DFT results

DFT-r2SCAN predicts that Sn replacing Al (Sn$_{\mathrm{Al}}$) in ordered AlSb$_{0.125}$As$_{0.875}$ (F$\bar{4}$3m, no. 216) (an ordered alloy, on the 16e site with 4 As neighbours at a mean 2.48 Å) (remark: this charge state isn't settled) has a d$_{NN}$(Sn–As) at q = 0 of 2.69 Å and a displacement of Sn from the lattice site in charge state 0 of 0.14 Å.